Simulation summary

Crystal & Symmetry & System & Method & Remark & Result \\
\hline
Sn$_{5}$Ge$_{7}$ & P3, No. 143 & point defect In$_{\mathrm{Sn}}$ (next to 1 Ge and 3 Sn), 1-in-15 replacement & HSE12 & - & density of states N(E) averaged over approximately E$_{F}$ ± 0.4 eV 0.106 states/eV per atom \\
Co9AgCu2 & C2/m & Pt substituting for Cu, 1 in 8 & r²SCAN+rVV10 & - & density of states N(E) averaged over approximately E$_{F}$ ± 0.4 eV 0.819 states/eV per atom; spin polarisation near the Fermi level -67.73 %; total magnetic moment per cell 69.26 μB; largest on-site spin moment 2.020 μB \\
NiHfP2 & P4/nmm & - & LDA & doubtful: the average over energy may be far from the value at the Fermi level itself, and can even change the other way & density of states N(E) averaged over approximately E$_{F}$ ± 0.4 eV 0.505 states/eV per atom \\
Sr2Ca2Au & C2/m & K substituting for Sr, 1 in 12 & PBEsol & doubtful: the cells may differ in a second way, such as a distortion that only some of them made, so their differences needn't come from the stated change & density of states N(E) averaged over approximately E$_{F}$ ± 0.4 eV 1.017 states/eV per atom \\
Ba3CaPd & R-3m & - & r2SCAN & - & density of states N(E) averaged over approximately E$_{F}$ ± 0.4 eV 0.854 states/eV per atom \\
Hf3Au5 & P4/mmm & neutral Au-on-Hf antisite (10-fold site), 32-atom cell & PBEsol & - & density of states N(E) averaged over approximately E$_{F}$ ± 0.4 eV 0.497 states/eV per atom \\
VW$_{2}$CN$_{2}$ & P3m1, No. 156 & point defect O$_{\mathrm{i}}^{0}$, 24 atoms/cell & r2SCAN & - & density of states N(E) averaged over approximately E$_{F}$ ± 0.4 eV 0.339 states/eV per atom \\
La2Zn3Ge & Pmm2 & - & LDA & - & density of states N(E) averaged over approximately E$_{F}$ ± 0.4 eV 0.827 states/eV per atom \\
Mg$_{6}$TlIn$_{3}$Ga$_{6}$ & C2, No. 5 & - & PBEsol & - & density of states N(E) averaged over approximately E$_{F}$ ± 0.4 eV 0.391 states/eV per atom; mixing enthalpy with respect to Immm Mg$_{3}$In$_{2}$Ga$_{3}$ and Immm Mg$_{3}$Tl$_{2}$Ga$_{3}$ 2.061 meV per atom \\
Cr2WMoN4 & P3m1 & - & optB88-vdW & - & density of states N(E) averaged over approximately E$_{F}$ ± 0.4 eV 0.641 states/eV per atom \\
CrNbCN & R3m, No. 160 & - & r2SCAN & - & density of states N(E) averaged over approximately E$_{F}$ ± 0.4 eV 0.206 states/eV per atom; spin polarisation near the Fermi level -61.94 %; largest on-site spin moment 2.251 μB \\
V$_{4}$N$_{2}$PAs & P-6m2, No. 187 & point defect Cl$_{\mathrm{N}}$, 1-in-8 replacement & LDA & - & density of states N(E) averaged over approximately E$_{F}$ ± 0.4 eV 0.692 states/eV per atom \\
Ag$_{2}$PdCd & P4/mmm, No. 123 & - & OFR2 & - & density of states N(E) averaged over approximately E$_{F}$ ± 0.4 eV 0.274 states/eV per atom \\
Zr$_{3}$MoRh$_{2}$ & P4/mmm, No. 123 & point defect Va$_{\mathrm{Rh}}^{0}$, 24 atoms/cell & r2SCAN & - & density of states N(E) averaged over approximately E$_{F}$ ± 0.4 eV 0.746 states/eV per atom \\
NiAs-type AlP & P63/mmc & Si substituting for P, 6.25% Si & PBEsol & - & density of states N(E) averaged over approximately E$_{F}$ ± 0.4 eV 0.236 states/eV per atom \\
Co$_{2}$In$_{3}$ & P-3m1, No. 164 & point defect Va$_{\mathrm{In}}^{0}$ (11-fold site), 30 atoms/cell & HSE06 & - & density of states N(E) averaged over approximately E$_{F}$ ± 0.4 eV 0.270 states/eV per atom; spin polarisation near the Fermi level -27.81 %; largest on-site spin moment 1.965 μB \\
WMoPtAl$_{9}$ & P312, No. 149 & point defect Va$_{\mathrm{Al}}^{0}$ (site 3 of 4), 36 atoms/cell & HSE06 & - & density of states N(E) averaged over approximately E$_{F}$ ± 0.4 eV 0.337 states/eV per atom \\
TiWAlC & P-6m2 & - & PBEsol & - & density of states N(E) averaged over approximately E$_{F}$ ± 0.4 eV 0.481 states/eV per atom \\
full-Heusler Co$_{2}$FeSi & - & point defect Cu$_{\mathrm{Fe}}$, 1-in-8 replacement & vdW-DF2 & - & density of states N(E) averaged over approximately E$_{F}$ ± 0.4 eV 1.024 states/eV per atom; spin polarisation near the Fermi level -60.09 %; total magnetic moment per cell 39.22 μB; largest on-site spin moment 2.810 μB \\
Y$_{2}$PdGa & P2$_{1}$/m, No. 11 & point defect Au$_{\mathrm{Pd}}$, 1-in-8 replacement & HSE06 & doubtful: the k-mesh, or the interpolation on it, may be too coarse & density of states N(E) averaged over approximately E$_{F}$ ± 0.4 eV 0.441 states/eV per atom \\
PdAu$_{3}$In$_{2}$ & C2/m, No. 12 & - & PBEsol & - & density of states N(E) averaged over approximately E$_{F}$ ± 0.4 eV 0.310 states/eV per atom \\
CrFe$_{4}$Ir & F-43m, No. 216 & - & PBEsol & doubtful & density of states N(E) averaged over approximately E$_{F}$ ± 0.4 eV 0.918 states/eV per atom; spin polarisation near the Fermi level 7.78 %; largest on-site spin moment 1.997 μB \\
Pd$_{2}$Ag$_{7}$ & P-31m, No. 162 & point defect In$_{\mathrm{Ag}}$ (next to 10 Ag and 2 Pd), 1-in-21 replacement & r²SCAN+D3(BJ)-ATM+SOC & doubtful & density of states N(E) averaged over approximately E$_{F}$ ± 0.4 eV 0.370 states/eV per atom \\
V$_{3}$Fe & Pm-3n, No. 223 & point defect Ni$_{\mathrm{Fe}}$, 1-in-8 replacement & r2SCAN & - & density of states N(E) averaged over approximately E$_{F}$ ± 0.4 eV 0.784 states/eV per atom \\